Computed values

Y3CuSnS7 [P63], Bi substituting for S (site 1 of 3), 1 in 14 | MS-PBEl | cell spin magnetic moment: 1 μB | max. atomic spin moment m_s: 0.290 μB